Simulation summary

Q: What does HSE06 on r2SCAN geometries give for an H atom (neighbours Zn at 1.74 Å (which has 3 O), Zn at 1.77 Å (3 O), Zn at 2.15 Å (3 O); nearest O at 2.95 and 3.02 Å) at an O vacancy holding one H (charge +1; as H on metal; the missing O was bonded to 4 Zn; nearest metals Zn at 2.0 Å, Zn at 2.0 Å, Zn at 2.0 Å, Zn at 3.0 Å and Zn at 3.4 Å) in amorphous In-Ga-Zn oxide (In:Ga:Zn = 1:1:4) (remark: such values missed their lab check, which had only other elements; a learned potential made the glass)?
A: The C_Q(²H) is -0.039 MHz and the quadrupolar asymmetry is 0.53.

Task: estimate the DFT (r2SCAN) result for a Zn atom (bonded to 4 O; 2.98 Å from the defect) at an O vacancy (charge +2; the missing O was bonded to 2 In and 2 Ga; nearest metals Ga at 2.2 Å, In at 2.3 Å, Ga at 2.3 Å, In at 2.7 Å and Zn at 3.0 Å) in InGaZnO₄ (amorphous) (remark: not checked against measurements; a learned potential made the glass; includes a lasting rearrangement of the glass; without the cell's charged background, about 0.2 eV higher per unit of positive charge; with the core hole its sign may differ).
Answer: initial-state zinc 1s core-electron binding energy minus its mean value in the film without defects 0.03 eV and defect-induced initial-state shift in the Zn 1s binding energy of the same atom 0.07 eV

Q: What does r2SCAN+rVV10//rev-vdW-DF2 give for an adlayer of atomic F on Mo(321) (1.11 nm² cell) (remark: may be too high, as it was run without spin)?
A: The E_form per adsorbate (mean, 17.1 nm⁻², F₂(g) reference) is -4.13 eV and the E_form per adsorbate (mean, 18.0 nm⁻², F₂(g) reference) is -4.07 eV.

Task: estimate the RPBE result for the homoepitaxial Ru adatom on hcp Ru(112̄1) (without surface reconstruction) (remark: the same calculation in r2SCAN missed its lab check; this ideal face wouldn't be stable in equilibrium; the path runs obliquely to this direction).
Answer: migration energy E_m for motion along [11̄0] 0.96 eV and migration barrier perpendicular to [11̄0] 0.96 eV